Simulation summary

formula	case	method	remark	result
interstitial H near the β-Ga2O3(010)/a-SiO2 interface	2.1 Å into the β-Ga2O3 from interface 2, bonded to 1 O at charge +1, bonded to 1 O at charge -1	HSE06	one site in one model	net spin moment, q = +1 0.00 Bohr magnetons; shortest bond length of the H atom, to O, charge state +1 0.981 Å; Q(H) from IAO analysis, charge state +1 0.39 e
interstitial O near the interface of SiO2 on Si3N4	1.4 Å into the amorphous Si3N4 from interface 2, bonded to 2 Si at charge +2, bonded to 2 Si at charge -2	HSE06	one site in one model; its depth differs with its charge	net spin moment, q = -2 0.00 Bohr magnetons; shortest bond length of the O atom, to Si, charge state -2 1.594 Å; Q(O) from IAO analysis, charge state -2 -0.92 e
Se vacancy–Cl complex near the amorphous HfO2/monolayer WSe2 interface	at a depth of 1.6 Å in single-layer WSe2 from interface 1	HSE06+D3(BJ)	one site in one model; its depth differs with its charge	net spin moment, q = -1 0.00 Bohr magnetons; shortest bond length of the Cl atom, to Hf, charge state -1 2.418 Å; Q(Cl) from IAO analysis, charge state -1 -0.45 e
a Ge dangling bond (backed by two Ge and one O) with added Cl near the interface of Al2O3 on Ge(001)	0.2 Å into the Ge from interface 2, the lower (001) face of Ge against Al2O3	HSE06	one site in one model	net spin moment, q = 0 0.00 Bohr magnetons; shortest bond length of the Cl atom, to Ge, charge state 0 2.171 Å; Q(Cl) from IAO analysis, charge state 0 -0.16 e
V_As near the HfO2/GaAs(110) interface	7.1 Å deep in GaAs, measured from interface 1 (upper (110) face of GaAs against HfO2), 4 Ga neighbours	HSE06	one site in one model	net spin moment, q = +1 0.00 Bohr magnetons; d_min(Ga–Ga) across the vacancy, q = +1 2.89 Å
interstitial H near the interface of SiO2 on the polar faces of Al0.25Ga0.75N	1.5 Å into the amorphous SiO2 from interface 1, the metal face, (0001), of Al0.25Ga0.75N against SiO2, bonded to 1 N at charge +1, bonded to 1 Al at charge -1	HSE06	one site in one model; the H stays a proton, with its electrons on the stack's own atoms	net spin moment, q = 0 1 Bohr magnetons; shortest bond length of the H atom, to O, charge state 0 1.027 Å; Q(H) from IAO analysis, charge state 0 0.33 e; largest Hirshfeld-projected spin on any one atom, an Al atom, charge state 0 0.41 Bohr magnetons
chlorine–nitrogen-vacancy complex in the vicinity of the Si(001)–Si2N2O interface	0.2 Å from interface 1 on the Si side	HSE06	one site in one model	net spin moment, q = +2 0.00 Bohr magnetons; shortest bond length of the Cl atom, to Si, charge state +2 2.154 Å; Q(Cl) from IAO analysis, charge state +2 -0.07 e
O vacancy near the o-Hf0.5Zr0.5O2(100)/a-Al2O3 interface	1.0 Å deep in the a-Al2O3 layer measured from interface 2, bonded to 2 Al and 1 Zr	HSE06	one site in one model	net spin moment, q = +1 1 Bohr magnetons; d_min(Al–Al) across the vacancy, q = +1 3.19 Å; largest Hirshfeld-projected spin on any one atom, an Al atom, charge state +1 0.37 Bohr magnetons
interstitial O near the interface of SiO2 on 4H-SiC(1-100)	1.8 Å into the 4H-SiC from interface 2, bonded to 1 C + 1 Si at charge +2, bonded to 3 Si at charge -2	HSE06	one site in one model	net spin moment, q = -1 1 Bohr magnetons; shortest bond length of the O atom, to Si, charge state -1 1.571 Å; Q(O) from IAO analysis, charge state -1 -0.92 e; largest Hirshfeld-projected spin on any one atom, an C atom, charge state -1 0.62 Bohr magnetons
free-standing InSe monolayer with Ti at the Se site	-	HSE06	the same atoms are lower as another defect; such sites, shapes and spins missed their lab check	net spin polarization N_↑ − N_↓ in the 0 charge state 2 Bohr magnetons; shortest Ti–Se interatomic distance at charge 0 2.68 Å; Δz of Ti above the outermost atomic plane (q = 0) 0.33 Å; Bader charge of Ti for the defect in charge state 0 1.09 e; net spin polarization N_↑ − N_↓ in the -1 charge state 1 Bohr magnetons; shortest Ti–Se interatomic distance at charge -1 2.73 Å
Ga interstitial near the amorphous HfO2/amorphous In3GaZn2O8 interface	0.6 Å into the amorphous In3GaZn2O8 from interface 2, bonded to 6 O at charge +3	HSE06	one site in one model	net spin moment, q = +3 0.00 Bohr magnetons; shortest bond length of the Ga atom, to O, charge state +3 1.873 Å; Q(Ga) from IAO analysis, charge state +3 0.92 e
a Si vacancy near the interface of SiO2 on Si(111)	1.5 Å into the Si from interface 2, at a site bonded to 4 Si	HSE06	one site in one model	net spin moment, q = -2 0.00 Bohr magnetons; d_min(Si–Si) across the vacancy, q = -2 2.58 Å
missing O atom near the interface of amorphous ZrO2 with amorphous Al2O3	3-coordinated site (all Zr) in amorphous ZrO2, 3.2 Å away from interface 1	HSE06	one site in one model	net spin moment, q = 0 0.00 Bohr magnetons; d_min(Zr–Zr) across the vacancy, q = 0 3.45 Å
a Si vacancy near the interface of HfO2/SiO2 on Si0.75Ge0.25(001) strained to Si	7.3 Å into the Si0.75Ge0.25 from interface 4, the lower (001) face of Si0.75Ge0.25 against SiO2, at a site bonded to 1 Ge + 3 Si	HSE06	one site in one model	net spin moment, q = -1 1 Bohr magnetons; shortest distance between neighboring atoms across the vacancy, Si-Ge, charge state -1 2.74 Å; largest Hirshfeld-projected spin on any one atom, an Si atom, charge state -1 0.43 Bohr magnetons
Ga vacancy near the interface between Al2SiO5 and GaN(0001)	0.8 Å into the GaN from interface 1 (Ga-face (0001) GaN against Al2SiO5), site bonded to 3 N + 1 O	HSE06	one site in one model; the defect moves or rebonds away from this site	net spin moment, q = +3 0.00 Bohr magnetons; d_min(N–N) across the vacancy, q = +3 1.10 Å
interstitial H in the near-interface region of the SiO2/GaN(1-100) system	host a-SiO2, depth from interface 1: 0.1 Å, bonded neighbors: 1 N at q = +1, 1 N at q = -1	HSE06	one site in one model; the H stays a proton, with its electrons on the stack's own atoms	net spin moment, q = -1 0.00 Bohr magnetons; shortest bond length of the H atom, to N, charge state -1 1.013 Å; Q(H) from IAO analysis, charge state -1 0.30 e
N on O's site near the interface of amorphous HfO2 on amorphous InGaZn4O7	0.7 Å into the amorphous HfO2 from interface 2, at a site bonded to 3 Hf	HSE06	one site in one model	net spin moment, q = 0 1 Bohr magnetons; shortest bond length of the N atom, to Hf, charge state 0 2.136 Å; Q(N) from IAO analysis, charge state 0 -0.70 e; largest Hirshfeld-projected spin on any one atom, an N atom, charge state 0 0.70 Bohr magnetons
interstitial H in the near-interface region of the HfO2/GaN(0001) system	interface 2: HfO2 on the (000-1) N-terminated face of GaN, site 5.1 Å into the GaN, bonded to 1 N at q = +1, to 3 Ga at q = -1	HSE06	one site in one model	net spin moment, q = -1 0.00 Bohr magnetons; shortest bond length of the H atom, to Ga, charge state -1 1.813 Å; Q(H) from IAO analysis, charge state -1 -0.24 e
O vacancy with 2 added F atoms near the monoclinic HfO2(001)/amorphous SiO2 interface	z = 1.5 Å into m-HfO2, with z = 0 at interface 1	HSE06	one site in one model	net spin moment, q = 0 0.00 Bohr magnetons
V_O–H complex near the a-Al2O3/a-SiO2 interface	2.6 Å into the a-Al2O3 from interface 1	HSE06	one site in one model; the passivant doesn't stay bonded at the defect; its depth differs with its charge	net spin moment, q = +3 0.00 Bohr magnetons; shortest bond length of the H atom, to O, charge state +3 1.005 Å; Q(H) from IAO analysis, charge state +3 0.41 e
fluorine-decorated oxygen vacancy close to the a-Al2O3/bixbyite-In2O3(001) interface	0.0 Å into the a-Al2O3 from interface 2	HSE06	one site in one model	net spin moment, q = +1 0.00 Bohr magnetons; shortest bond length of the F atom, to Al, charge state +1 1.856 Å; Q(F) from IAO analysis, charge state +1 -0.48 e
one Cl atom on free-standing graphene with a divacancy whose 4 rim atoms are replaced by N	at the transition state for passing through	RPBE-D3(0) on r2SCAN+rVV10 geometries	the spin state depends on the k-mesh	total m_spin 0.92 Bohr magnetons
V_Al near the Al2O3/Al0.25Ga0.75N(0001) interface	0.8 Å into the Al0.25Ga0.75N from interface 1 (Ga-face (0001) Al0.25Ga0.75N against Al2O3), site bonded to 3 N + 1 O	HSE06	one site in one model; the defect moves or rebonds away from this site	net spin moment, q = +4 1 Bohr magnetons; d_min(N–N) across the vacancy, q = +4 1.09 Å; largest Hirshfeld-projected spin on any one atom, an N atom, charge state +4 0.73 Bohr magnetons
single C-for-S substitution in a freestanding 2H-MoS2 monolayer strained in plane to εxx = εyy = −2%	-	HSE06	such sites, shapes and spins missed their lab check	net spin polarization N_↑ − N_↓ in the -2 charge state 0.0 Bohr magnetons; shortest C–Mo interatomic distance at charge -2 2.00 Å; Bader charge of C for the defect in charge state -2 -1.00 e
W_Hf near the interface of monolayer WS2 capped with amorphous HfO2	6-coordinated site (all O) in amorphous HfO2, 5.7 Å away from interface 1	HSE06+D3(BJ)	one site in one model	net spin moment, q = +2 0.00 Bohr magnetons; shortest bond length of the W atom, to O, charge state +2 1.759 Å; Q(W) from IAO analysis, charge state +2 2.05 e
an O vacancy near the interface of amorphous Y2O3 on amorphous SiO2	0.7 Å into the amorphous Y2O3 from interface 1, at a site bonded to 1 Si + 3 Y	HSE06	one site in one model	net spin moment, q = +1 1 Bohr magnetons; shortest distance between neighboring atoms across the vacancy, Si-Y, charge state +1 3.06 Å; largest Hirshfeld-projected spin on any one atom, an Si atom, charge state +1 0.43 Bohr magnetons
Si dangling bond (backed by three O) with As in place of the Si near the interface of SiO2 on Si0.75Ge0.25(001) strained to Si	3.6 Å into the a-SiO2 from interface 2	HSE06	one site in one model	net spin moment, q = 0 0.00 Bohr magnetons; shortest bond length of the As atom, to O, charge state 0 1.759 Å; Q(As) from IAO analysis, charge state 0 1.35 e
interstitially incorporated C close to where the Al2O3 film meets the 4H-SiC(0001) substrate	interface 2, 4H-SiC (000-1) (C face)/amorphous Al2O3, d = 1.7 Å into the Al2O3, in the 0 charge state bonded to 1 Al + 2 O, in the -4 charge state to 2 Al + 1 O	HSE06	one site in one model; involves a charge that breaks a bond of the interface's own; the defect moves or rebonds away from this site	net spin moment, q = -2 0.00 Bohr magnetons; shortest bond length of the C atom, to O, charge state -2 1.255 Å; Q(C) from IAO analysis, charge state -2 0.29 e
one Br atom on free-standing monolayer 1H-MoS2 with two S vacancies, one in each face and as close as they can be	as landed	HSE06-D3(BJ) on r2SCAN+rVV10 geometries	-	total m_spin 1 Bohr magnetons; magnitude of the largest atomic moment opposing the main one, in its PAW sphere 0.30 Bohr magnetons; magnitude of the largest atomic moment in its PAW sphere 0.63 Bohr magnetons; theoretical zone-center energy gap in a periodic sheet of 79 atoms 1.28 eV
a Ge dangling bond (backed by two Ge and one Si) with N in place of the Ge near the interface of SiO2 on relaxed Si0.25Ge0.75(001)	0.5 Å into the Si0.25Ge0.75 from interface 2	HSE06	one site in one model	net spin moment, q = -2 0.00 Bohr magnetons; shortest bond length of the N atom, to Si, charge state -2 1.646 Å; Q(N) from IAO analysis, charge state -2 -1.07 e
dangling bond on an In atom bonded to two As and one O, close to the interface of In-terminated InAs(001) with Al2O3	within InAs at 0.5 Å from interface 2, formed by Al2O3 and the lower InAs(001) surface ending in a cation plane	HSE06	one site in one model; a charge may be bound only by the small cell	net spin moment, q = -1 0.00 Bohr magnetons; shortest bond length of the In atom, to O, charge state -1 2.263 Å; Q(In) from IAO analysis, charge state -1 0.35 e
As on Ga's site near the interface of pseudomorphic In0.5Ga0.5As on InP(001)	8.1 Å into the In0.5Ga0.5As from interface 1, at a site bonded to 4 As	HSE06	one site in one model	net spin moment, q = 0 0.00 Bohr magnetons; d_min of the As atom (bond to As, q = 0) 2.587 Å; Q(As) from IAO analysis, charge state 0 0.21 e